Calculated properties

crystal	system	functional	remark	quadrupole coupling C_Q of ¹¹⁵In [MHz]	field-gradient asymmetry η
amorphous In-Ga-Zn-O (In:Ga:Zn = 1:3:6)	In atom (bonded to 5 O; 3.53 Å from the defect) at an O vacancy holding one H (charge +1; as H on metal; the missing O was bonded to 1 Ga and 3 Zn; nearest metals Ga at 1.7 Å, Zn at 2.0 Å, Zn at 2.1 Å, Zn at 2.6 Å and Zn at 3.4 Å)	r²SCAN	such values missed their lab check, which had only other elements; a learned potential made the glass; the sign means little, as η is near 1	140	0.94